Li3Sr2Cu2N3 (Cmmm, #65), temperature: 300, mass of: Cu, mass: 6.9 / Boltzmann equation in PET-MAD, on a structure that the potential relaxed and DFT didn't, with Cu's mass set to 6.9 / coherence fraction κC/κL at 300 K (MLIP, BTE, one element's mass changed) 3 % / 4ph share of the total scattering rate of heat-carrying phonons at 300 K (phonon BTE with an ML potential, mass substitution on one element) 8 % / κ-weighted median phonon MFP at 300 K with mass substitution on one element (Boltzmann transport, ML force field) 17.2 nm